formula; space group; functional; result
SrLu2S4; Pnma; r2SCAN+rVV10, without spin-orbit coupling, over all directions; conduction-band effective mass 0.47 m_0
Mg4Te3S; P-4m2; r2SCAN+rVV10; net magnetic moment μ 0.0 μB per atom